Calculated properties

According to r²SCAN+rVV10, TbTmS2Cl2 (Pmm2) has an effective hole mass for density of states calculations of 2.0 mₑ, an effective DOS Nv (T = 300 K) of 6.9e+19 per cm³ and an energy separation between the two highest valence bands of 0.02 eV. At the r²SCAN+rVV10 level, monoclinic Tl₃BiO₃ (P2₁/m, monoclinic) shows an effective hole mass for density of states calculations of 3.6 mₑ, an effective DOS Nv (T = 300 K) of 1.7e+20 per cm³ and an energy separation between the two highest valence bands of 0.25 eV.